DFT results

## Ru at the Σ11 (113)[1-10] symmetric tilt grain boundary in fcc Cu, substituting for Cu, 1.18 solute atoms per nm²
r2SCAN results
remark: the solute's site lies off the boundary plane
d$_{min}$(Ru-Cu): 2.56 Å
Bader charge on the ruthenium solute: -0.22 e
grain boundary expansion relative to the clean boundary, measured along the boundary normal: 0.01 Å